Q: What does RPBE on rescaled r2SCAN geometries give for interstitial H paired with Zn substituting for Cu in Cu [Fm-3m, cubic] (108-site supercell, 3.99 Å apart, sharing 1 host neighbour, H beside 6 Cu) (remark: not checked against measurements)?
A: The binding energy (positive if they attract) is -0.001 eV.